| Crystal | Symmetry | Case | Method | Remark | Result |
|---|---|---|---|---|---|
| cubic Sc2O3 | Ia-3 | interstitial Ar | r2SCAN with HSE06 band edges | the carriers may be the host's own; a lower state may be missing; the guest may have taken a host atom's site; a further charge may be stable | highest stable charge 2 e |
| Al<sub>8</sub>SbAs<sub>7</sub> | F-43m | F interstitial defect, an ordered alloy | r2SCAN with HSE06 band edges | a lower state may be missing; a further charge may be stable | highest stable charge 1 e; lowest stable charge -1 e |